Within GGA-PBEsol, Te substituting for I in Ba2AgO6I (R-3) (1 in 4) is found to have a calculated largest E_g near the Fermi energy of 0.209 eV and a calculated energy gap between occupied and unoccupied states of 0.000 eV.